When ordered LiMgAs₀.₅P₀.₅ (P-4m2) (superlattice with 1/1 periodicity) is calculated with PET-OMAD-S (machine-learned potential), the volume is 19 Å³/atom.

When orthorhombic AgCNS (-2% (001) biaxial strain) is calculated with r²SCAN, the longest distance from Ag to its first shell of neighbours is 2.192 Å and the strain normal to the (001) plane is 3.316 %.

We ran PET-OMat-S (machine-learned potential) on the Ti-Mo-Rh compound Ti₃Mo₂Rh (P4/mmm) and found that its lowest optical phonon at the zone centre (negative if imaginary) is 72.12 cm⁻¹.

We ran r2SCAN+D3(BJ) on LuNaAs₂O₇ (C2) and found that its electron effective mass is 0.47 m_e.

When the Ru-Pt-Ni compound Ru₂PtNi (Cmmm) is calculated with HSE, the volume is 13 Å³/atom.

When the Ta-Ru-Pt compound TaRuPt₄ (F-43m) is calculated with LDA, the density of states within about 0.2 eV of the Fermi level is 0.860 states/eV per atom, the spin polarisation near the Fermi level is 4.72 % and the largest spin moment on one atom is 0.772 μB.

We ran PET-MAD-S 1.6 (machine-learned potential) on ordered CdS₀.₆₂₅Te₀.₃₇₅ (P3m1) and found that its lowest optical phonon at the zone centre (negative if imaginary) is 16.95 cm⁻¹, its mean lattice thermal conductivity at 300 K is 3.061 W/(m K), its lattice thermal conductivity across the c axis at 300 K is 3.564 W/(m K), its lattice thermal conductivity along the c axis at 300 K is 2.055 W/(m K) and its mean lattice thermal conductivity at 300 K with a single isotope of each element is 3.124 W/(m K).

We ran SevenNet-0 (machine-learned potential) on PtAu2In (I-4m2) and found that its shear modulus (Hill average) is 11.87 GPa, its Young's modulus (Hill average) is 34.68 GPa, its elastic constant C11 is 161.2 GPa, its elastic constant C12 is 139.3 GPa, its elastic constant C13 is 142.5 GPa and its elastic constant C33 is 165.9 GPa.

When scandium aluminum nitride (Sc₂AlN₃) (I4/mmm) (+1.5% [001] uniaxial strain) is calculated with r²SCAN, the energy relative to the unstrained cell is 2.264 meV/atom and the uniaxial stress, positive in tension is 4.666 GPa.

We ran r2SCAN+D3(BJ)-ATM on the Ba-Mg-Al-Ga compound BaMgAl₂Ga (F222) and found that its volume is 24 Å³/atom.

When Ga₂In₅P₃As₄ (R3m) is calculated with r2SCAN50, the calculated smallest direct gap is 2.782 eV.

When BiSrBS₄ (C2/m) (-2.4% (100) biaxial strain) is calculated with r2SCAN+D3(BJ)-ATM, the calculated smallest direct gap is 2.084 eV.

When sodium magnesium gallium oxide (NaMg₂GaO₄) (I-42m) is calculated with MACE-MPA-0 (machine-learned potential), the bulk modulus is 92 GPa.

We ran r2SCAN+SOC on lanthanum aluminum silicide (LaAlSi) (I4₁md) and found that its volume is 23 Å³/atom.

When AgCaSI (R-3m) is calculated with r2SCAN+D3(BJ), the electron effective mass is 0.41 m_e.

We ran r²SCAN on ordered HfTa₀.₅Nb₀.₅Ge (Immm) and found that its volume is 18 Å³/atom.